compound, space group, case, measured, theory, remark, result
Eu-Pd-Sn compound Eu2Pd2Sn, "P4/mbm, #127", -, -, PBE+U, -, volume per atom 25 Å³/atom
Lu4NiCd, F-43m, -, -, WC, doubtful: it includes the strain energy of another functional's geometry, E_f -0.3 eV/atom
Ba2InVO6 (barium indium vanadium oxide), "P4/mmm, #123", -, -, GGA-PBEsol, -, lowest zone-centre optic mode frequency (negative when imaginary) -441.6 cm^-1
Hf2TiVN4 (hafnium titanium vanadium nitride), "Cmmm, #65", -, -, LDA, -, net magnetization 0.1 Bohr magnetons per atom
rutile TiO2, "P4_2/mnm, #136", ε_biax = +0.75% in the (001) plane, "unstrained TiO2 (rutile, P42/mnm): highest zone-centre phonon 826 cm⁻¹ (Raman-active B2g mode)", PET-OMat-S (machine-learned potential), without LO-TO splitting, highest optical phonon frequency at Γ 756 cm^-1
Ga2AlP2As, "P3m1, #156", -, -, GGA-PBEsol, -, volume per atom 21 Å³/atom
Al7N2P3As2, Cm, -, -, LDA, -, volume per atom 17 Å³/atom
SrPd2PAs, "P4mm, #99", -, -, r²SCAN, -, density of states N(E) averaged over approximately EF ± 0.2 eV 0.285 states/eV per atom
Fe5CoSe6 (iron cobalt selenide), "P-3m1, #164", -0.75% uniaxial strain parallel to [11-20], -, GGA-PBE, -, volume per atom 16 Å³/atom
ordered Ge0.25Sn0.375Si0.375, "R3m, #160", -, -, GFN1-xTB (tight binding), -, volume per atom 26 Å³/atom
Tl2CO, P3m1, -, -, GGA-PBE, -, calculated electronic band gap 0.0 eV
TaVO4 (tantalum vanadium oxide), "Cmmm, #65", -, -, GGA-PBE, -, net magnetization 0.3 Bohr magnetons per atom
K3GaO3 (potassium gallium oxide), "C2/m, #12", -, -, MACE-MPA-0+D3(BJ) (machine-learned potential), -, volume per atom 18 Å³/atom
In2AlP3 (indium aluminum phosphide), "P3m1, #156", -, -, LDA, -, calculated electronic band gap 1.2 eV
TiCo6Ge6 (titanium cobalt germanide), "P6/mmm, #191", "(11-20) biaxial strain, ε∥ = +2%, ε⊥ = 0", -, GGA-PBEsol, -, density of states N(E) averaged over approximately EF ± 0.4 eV 0.864 states/eV per atom; strain-induced change in total energy 14.09 meV/atom; ⟨σ∥⟩ (tension positive) 8.946 GPa
Fe-Cd-Sn compound Fe3CdSn, "R3m, #160", -, -, GGA-PBE, -, density of states N(E) averaged over approximately EF ± 0.2 eV 0.934 states/eV per atom; degree of spin polarisation around EF -43.83 %; maximum spin magnetic moment on a single atom 2.261 μ_B
ScYO3 (scandium yttrium oxide), "R-3c, #167", under 5 GPa, -, GGA-PBE, -, relative change in volume ΔV/V0 -4.090 %
TaVN2 (tantalum vanadium nitride), "P-6m2, #187", using the TaNbN2 cell parameters, -, GGA-PBEsol, -, average nearest-neighbor distance 2.196 Å; ⟨d⟩ from the V site to its 6 NNs 2.175 Å
MnFe2PdNi8, P4mm, -, -, WC, -, density of states N(E) averaged over approximately EF ± 0.4 eV 0.839 states/eV per atom; degree of spin polarisation around EF -43.00 %; maximum spin magnetic moment on a single atom 3.262 μ_B
thiospinel CuCo2S4, -, ε_biax = -0.8% in the (001) plane, -, PET-OMat-S (machine-learned potential), -, strain-induced change in total energy 0.789 meV/atom; ⟨σ∥⟩ (tension positive) -1.173 GPa
Au-Pd-In compound AuPd9In2, "Cmmm, #65", under 6 GPa, -, SevenNet-l3i5 (machine-learned potential), -, volume per atom 16 Å³/atom
Ni, "Fm-3m, #225", -, "longitudinal speed of sound 5.6 km/s (298 K), transverse speed of sound 3 km/s (approximate), Debye temperature 450 K (fcc)", MEAM (force field), -, polycrystalline longitudinal elastic wave velocity vl 5.912 km s⁻¹; transverse sound velocity vt of the polycrystalline aggregate 3.229 km s⁻¹; Debye temperature (elastic) 483.4 K
Hf2SnGeO8, "Immm, #71", -, -, MACE-MPA-0 (machine-learned potential), -, volume per atom 12 Å³/atom
Sr2HfTiO6, P4/mmm, at 5 GPa, -, GGA-PBE, -, lattice parameter a 4.026 Å; cell length c 7.979 Å; volumetric mass density 6.390 g/cm^3; average nearest-neighbor distance 2.133 Å; minimum first-shell coordination distance d_min of Hf 2.013 Å; d_max from Hf to its first coordination shell 2.077 Å
Pb2ZrTiO6 (lead zirconium titanium oxide), "Pmm2, #25", -, -, GGA-PBEsol, doubtful, directionally averaged hole effective mass (harmonic mean) 0.516 m0
Hf3Zr4N7, C2/m, "+3% biaxial strain in the (100) plane, other dimensions held", -, GGA-PBE, -, density of states N(E) averaged over approximately EF ± 0.4 eV 0.348 states/eV per atom; strain-induced change in total energy 36.70 meV/atom; ⟨σ∥⟩ (tension positive) 15.61 GPa
corundum-type Ga2O3, -, -1% uniaxial strain parallel to [0001], -, GFN1-xTB (tight binding), -, strain-induced change in total energy 0.608 meV/atom; axial stress under uniaxial loading (tensile positive) -1.852 GPa
HgZn3SeSTe2, "Cm, #8", -, -, PET-OMat-S (machine-learned potential), -, incompressibility 45 GPa
Bi3SbTe6, -, sheet, -, HSE06@PBE, -, E_vac − E_VBM 5.5 eV
YSeH, "P-6m2, #187", -, -, mBJ+SOC, -, calculated minimum direct energy gap 2.551 eV
AuTe2I, Pmma, +1.5% biaxial strain in the (010) plane, -, MACE-MPA-0 (machine-learned potential), -, strain-induced change in total energy 1.281 meV/atom; ⟨σ∥⟩ (tension positive) 0.388 GPa
LiInO2 (lithium indium oxide), "P-6m2, #187", "P = 4 GPa, initial space group P3m1", -, GGA-PBE, -, volume per atom 12 Å³/atom